Computed values

compound  space group  method  remark  result
Pb3SrNb2O9  #164  SevenNet-0+D3(BJ) (machine-learned potential)  without LO-TO splitting  highest phonon wavenumber at q = 0 (without LO–TO splitting) 814 1/cm
RuRhPt2  #123  DFT-HSE06  -  mean density of states in a window of roughly ±0.2 eV centred on EF 1.020 states/eV per atom; mean Fermi speed 5.560 10⁵ m/s